Simulation summary

r2SCAN run on Y6IrO12 in R-3, no. 148 finished: B/G = 2.17, P-wave velocity VP = 6.49 km/s, transverse speed of sound = 3.47 km/s, mean sound speed = 3.88 km/s, characteristic Debye temperature Θ = 485 K, minimum lattice contribution to the thermal conductivity = 1.3 W/m-K
r2SCAN run on SrYNi2In4 in Amm2, no. 38 finished: 4d orbital population per Y atom (occupied states) = 2.0, EF-referenced center of mass of the occupied Y 4d partial DOS = -2.16 eV, 3d orbital population per Ni atom (occupied states) = 9.0, EF-referenced center of mass of the occupied Ni 3d partial DOS = -1.60 eV, 5s orbital population per In atom (occupied states) = 1.2, EF-referenced center of mass of the occupied In 5s partial DOS = -5.79 eV
r2SCAN+rVV10 run on NaUCl4 in C2/m, no. 12 finished: CBM effective mass = 1.50 m_e
r2SCAN+rVV10 shifted to the HSE06 gap run on C6H3N2SBr in P-1 finished: lowest photon energy with direct absorption coefficient α_dir ≥ 1 μm⁻¹ = 3.35 eV, calculated E_onset − Eg = 0.11 eV, lowest photon energy with direct absorption coefficient α_dir ≥ 10 μm⁻¹ = 3.41 eV, α at 589 nm (direct transitions only) = 0.00 per μm, ideal solar cell efficiency for a 0.5 μm thick absorber with direct absorption only = 2.0 %
r2SCAN run on EuNi2Si2N in I4/mmm, no. 139 finished: mean net atomic charge of Eu from Bader analysis = 1.49 e, mean net atomic charge of Ni from Bader analysis = -0.54 e, mean net atomic charge of Si from Bader analysis = 0.95 e, mean net atomic charge of N from Bader analysis = -2.31 e
r2SCAN run on Pd2AuZn3 in P4/mmm, no. 123 finished: EFG Vzz (Pd) = 3.91 ×10²¹ V/m², asymmetry parameter of the electric field gradient at Pd = 0.00, Pd quadrupolar coupling magnitude = 62.3 MHz, maximum palladium nuclear quadrupole resonance (NQR) frequency = 18.7 MHz
r2SCAN run on Ho2NiAs2 in P63/mmc, no. 194 finished: EF-referenced center of mass of the occupied As 4p partial DOS = -3.28 eV
r2SCAN+U+rVV10 run on NiSbO2Cl in P21/m finished: energy above the ground-state hull = 77 meV/atom, volumetric mass density = 5.27 g cm⁻³, ΔEf with SOC = -1.230 eV atom⁻¹